DFT results

monoclinic LiCuAg$_6$O$_4$ [C2, no. 5] / MACE-MPA-0+D3(BJ) (machine-learned potential) / formation enthalpy -0.43 eV atom⁻¹
monoclinic TiNbN$_2$ [C2/m, no. 12] / DFT (PBEsol) / formation enthalpy -1.60 eV atom⁻¹
SnSiO4 [P2] / DFT (PBEsol) / formation enthalpy -2.07 eV atom⁻¹
cubic Pd$_2$AgRu [Fm$\bar{3}$m, no. 225] / DFT (PBEsol) / formation enthalpy 0.39 eV atom⁻¹